First-principles data

Compound & Symmetry & Case & Theory & Remark & Result & experiment \\
\hline
Si4GeC & Pm & - & DFT-PBEsol & - & ΔH$_f$ 0.36 eV per atom & - \\
GeSiO4 & P-421m & (100) surface, 8.7 Å film & DFT-r2SCAN & - & conduction band minimum below the vacuum level 5.39 eV & - \\
hexagonal TiMo$_3$N$_4$ & P6$_3$/mmc & - & MACE-MPA-0 (machine-learned potential) & - & elastic stiffness c44 159.4 GPa & - \\
2H-WSe$_2$ & P6$_3$/mmc & neutral point defect $\mathrm{V_{W}}$, +0.5% biaxial strain in the (0001) plane, 24-atom supercell & DFT-HSE06 & doubtful: the moment doesn't fit the electron count, so bands are partly filled on this k-mesh & computed occupied-unoccupied gap 0.000 eV; total spin magnetic moment of the cell 1.5 μB; largest on-site spin moment 0.145 μB & - \\
CdMn3Te4 & P-3m1 & - & RPBE & not the ground state & DOS within ~0.2 eV of E$_F$ 0.543 states/eV per atom; spin polarization around the Fermi energy 24.18 %; largest on-site spin moment 4.175 μB & - \\
wurtzite GaP & P63mc & (10-10) surface, 16.8 Å film & PBE0@PBE & - & ionisation energy 6.00 eV & GaP (F-43m): ionisation energy 6 eV (approximate) \\
Ag2Cu2Al & I4mm & - & LAK & - & DOS within ~0.4 eV of E$_F$ 0.251 states/eV per atom & - \\
Bi & - & film with its surfaces parallel to the (11-20) planes, around 9 Å in thickness & DFT-PBEsol & doubtful & DOS within ~0.2 eV of E$_F$ 0.253 states/eV per atom & - \\
trigonal TlInN$_2$ & P3m1 & neutral point defect $\mathrm{Tl_{In}}$ (site 2 of 2), 32-atom supercell & B3LYP & - & computed largest energy gap near the Fermi level 0.650 eV; computed occupied-unoccupied gap 0.650 eV & - \\
InAl3O6 & R3 & neutral O vacancy (4-fold site), 40-atom cell & WC & - & computed largest energy gap near the Fermi level 2.450 eV; computed occupied-unoccupied gap 2.450 eV & - \\
monoclinic ordered Ta$_{0.75}$Nb$_{0.25}$P & C2 & - & PET-MAD-S 1.6 (machine-learned potential) & - & B$_0$ 168 GPa & - \\
orthorhombic Mg$_2$ZnSiO$_5$ & Cmme & - & SevenNet-l3i5 (machine-learned potential) & - & θ$_D$ from elastic constants 616.7 K & - \\